Crystal & System & Functional & Remark & Bond distance R(O–Ga) [Å] & Bond distance R(O–In) [Å] & Surface–adsorbate O–Al bond length [Å] \\
\hline
a-InGaZnO4 with OH coverage of 6.9 nm⁻² & surface O atom (bonded to Ga and In, and to Al of the adsorbate; 0.4 Å below the adsorbate-free surface's top heavy atom; one of 2 alike) beside the adsorbed product of the step O-H* + O-AlMe2* → (O)2AlMe* + CH4 (earlier: AlMe3 monomer binds at O-H and loses Me as CH4), coverage 0.86 per nm² & r²SCAN+rVV10 & one small patch, and a learned potential made the glass; the surface is metastable, as it has a lower form; the product may have lower forms & 1.89 & 2.06 & 1.83 \\